DFT results

- hcp lanthanum in P63/mmc, +1.2% axial strain in the [11-20] direction: BLYP density of states within about 0.2 eV of the Fermi level 2.280 states/eV per atom, mean Fermi velocity 2.934 10⁵ m/s, energy relative to the unstrained cell 0.645 meV/atom, uniaxial stress, positive in tension 0.388 GPa
- alpha-chromium metal: r²SCAN (remark: doubtful) density of states within about 0.2 eV of the Fermi level 0.616 states/eV per atom, mean Fermi velocity 5.671 10⁵ m/s, shear modulus (Hill average) 132.0 GPa, Young's modulus (Hill average) 343.2 GPa, elastic constant C11 550.8 GPa, elastic constant C12 152.3 GPa; vs measured: shear modulus 115.3 GPa (bcc), Young's modulus 279 GPa (300 K, bulk), C11 339.8 GPa (bcc, 298 K), C12 67 GPa (bcc)
- monoclinic NbCrC in P2/m: PBE density of states within about 0.2 eV of the Fermi level 0.640 states/eV per atom
- orthorhombic copper gallium selenide in Pmn21, (100) in-plane biaxial strain of +1%: LDA density of states within about 0.2 eV of the Fermi level 0.054 states/eV per atom, energy relative to the unstrained cell 1.619 meV/atom, mean in-plane stress, positive in tension 1.246 GPa
- InTi2C MAX phase, pressure: 9 GPa: PBEsol density of states within about 0.2 eV of the Fermi level 0.296 states/eV per atom
- tetragonal TiHf4N5 in I4/mmm: LDA density of states within about 0.2 eV of the Fermi level 0.345 states/eV per atom
- ThZn2 in P6/mmm: r²SCAN density of states within about 0.2 eV of the Fermi level 1.021 states/eV per atom, mean Fermi velocity 3.472 10⁵ m/s
- Fe2PdMn in P3m1: PBEsol (remark: not the ground state; doubtful) density of states within about 0.2 eV of the Fermi level 1.207 states/eV per atom, mean Fermi velocity 2.723 10⁵ m/s, spin polarisation near the Fermi level -10.03 %, largest spin moment on one atom 2.247 μB
- NbWS4 in P-6m2, +2.25% shear strain between [1-100] and [11-20]: PBE+D3(BJ) density of states within about 0.2 eV of the Fermi level 0.422 states/eV per atom, energy relative to the unstrained cell 2.232 meV/atom, shear stress 1.749 GPa
- ZrWN in Cm, on the lattice of TiWN: LDA density of states within about 0.2 eV of the Fermi level 0.301 states/eV per atom
- tetragonal Al6NbTa in P4/mmm, (001) in-plane biaxial strain of -0.5%: WC density of states within about 0.2 eV of the Fermi level 0.129 states/eV per atom
- trigonal AlCoCu2 in P3m1: LDA (VWN) density of states within about 0.2 eV of the Fermi level 0.751 states/eV per atom, mean Fermi velocity 3.237 10⁵ m/s, spin polarisation near the Fermi level -33.52 %
- orthorhombic TaTi in Cmmm, +1.2% axial strain in the [100] direction: PBEsol density of states within about 0.2 eV of the Fermi level 1.835 states/eV per atom, mean Fermi velocity 3.451 10⁵ m/s
- ZrBrCl in P4/nmm: LDA density of states within about 0.2 eV of the Fermi level 1.220 states/eV per atom
- tetragonal Pd2ThGe2 in I4/mmm: LDA density of states within about 0.2 eV of the Fermi level 0.450 states/eV per atom
- rutile vanadium dioxide in P42/mnm: PBE density of states within about 0.2 eV of the Fermi level 0.485 states/eV per atom, spin polarisation near the Fermi level 90.38 %, largest spin moment on one atom 0.911 μB